| crystal | space group | system | measured | functional | result |
|---|---|---|---|---|---|
| tetragonal InAl2P2As | I-4m2 | -4.5% biaxial strain in the (110) plane | - | HSE03 | calculated smallest direct gap 1.957 eV; energy relative to the unstrained cell 37.10 meV/atom; mean in-plane stress, positive in tension -6.014 GPa |
| rhombohedral MgHg4SeTe4 | R3m | - | - | optB88-vdW | volume 35.6 Å³ per atom |
| monoclinic SnZrS2Te2 | Cm | - | - | r2SCAN+D3(BJ) | volume 28.2 Å³ per atom |
| orthorhombic Ca2RhNi2 | Immm | - | - | PBEsol | volume 17.9 Å³ per atom |
| C | Fd-3m | -2.4% uniaxial strain along [111] | unstrained C (diamond, Fd-3m): band gap 5.5 eV (298 K) | TPSS | calculated band gap 4.23 eV |
| NaCsSeO4 | I-4 | - | - | r2SCAN | volume 23.3 Å³ per atom |
| trigonal YAlP2 | P3m1 | - | - | r2SCAN | density 2.884 g/cm³; mean distance to the nearest neighbour 2.455 Å; lattice constant a 4.125 Å; lattice constant c 6.950 Å; mean distance from the P site to its first shell of neighbours 2.450 Å |
| Hg2AsI2 | P-1 | - | - | rVV10 | volume 34.3 Å³ per atom |